HfS$_2$ (#205) by revPBE → calculated smallest direct gap 0.731 eV
Pb$_2$GaNbO$_6$ (#38) by PBEsol → density 8.829 g/cm³, mean distance to the nearest neighbour 2.040 Å, lattice constant a 7.919 Å, lattice constant b 5.638 Å, lattice constant c 5.670 Å, mean distance from the Ga site to its 6 nearest neighbours 2.005 Å